When a surface Al atom (bonded to 8 Al, and to W of the adsorbate; 0.1 Å below the adsorbate-free surface's top heavy atom; one of 3 alike) beside the adsorbed product of the step W(CO)5* → W(CO)4* + CO* (earlier: W(CO)6 dissociates at its bond to CO) on clean (111) surface of aluminum (coverage = 0.91/nm2) is calculated with r²SCAN on r²SCAN+rVV10 geometries (remark: the product may have lower forms), the Bader charge of Al (ground state) is 0.42 e, the Bader charge of Al (with the core hole, counting its charge) is -1.39 e and the range of the initial-state Al 2p3/2 shifts over the like atoms (highest less lowest) is 0.30 eV.